Simulation summary

We ran HSE12s on a (010)-oriented monoclinic Pd₅Au surface (C2/m) (4.1-Å-thick slab) and found that its work function is 4.50 eV.
We ran DFT-PBEsol on a (100)-oriented film of Fe₅Pt₅Pd₂ (thickness t ≈ 12 Å (ordered-cell indices), Ni substitution at the outermost Fe sites) and found that its work function is 5.08 eV.
We ran DFT (LDA) on a (112̄0)-oriented trigonal MgYAu₂Zn₂ surface (P3̄m1) (4.4-Å-thick slab) and found that its work function is 3.79 eV.
We ran DFT (LDA) on a (100)-oriented tetragonal MgTi₂Ga₂ surface (P4/mbm) (10.4-Å-thick slab) and found that its work function is 3.95 eV.
We ran DFT-HSE06 on the (110) surface of Mg2ScZn (P4mm) (8.9 Å film) and found that its work function is 3.64 eV.
We ran DFT (LDA) on a (010)-oriented orthorhombic SrPd₂Al surface (Pmmn) (10.3-Å-thick slab) and found that its work function is 3.74 eV.
We ran r²SCAN+rVV10 on Sc substituting for Mo in a sheet of WMoS4 (1 in 6) and found that its work function is 5.94 eV.
When a (101)-oriented film of TaAs₂ (film thickness ~10 Å) is calculated with DFT-PBEsol, the work function is 4.78 eV.
When a (0001)-oriented rhombohedral Rh₃Al₄ surface (R3̄m) (6.7-Å-thick slab) is calculated with DFT-r2SCAN, the work function is 4.36 eV.
When a (110)-oriented monoclinic Au₃Sn₂Sb₂ surface (C2/m) (8.1-Å-thick slab) is calculated with BLYP, the work function is 4.04 eV.
When the (001) surface of Ir2Co5 (C2/m) (11.2 Å film) is calculated with DFT-PBEsol, the work function is 4.79 eV.
We ran DFT-PBEsol on the (001) surface of Mg4CuGa (C2/c) (9.5 Å film) and found that its work function is 3.67 eV.
When a 2D slab of monoclinic NbW₂S₅Te (Cm) (1L) is calculated with HSE06+D3(BJ) (remark: doubtful), the work function is 5.44 eV.
When a (112̄0)-oriented rhombohedral Zr₂TiVC₄ surface (R3m) (6.3-Å-thick slab) is calculated with DFT-r2SCAN, the work function is 3.18 eV.
When Br_S in a sheet of HfSTe (doped with 12.5% bromine) is calculated with DFT-PBEsol, the work function is 4.73 eV.
We ran DFT-r2SCAN on P_Se in a sheet of TeSe₂ (substitution level 1/24) and found that its work function is 5.70 eV.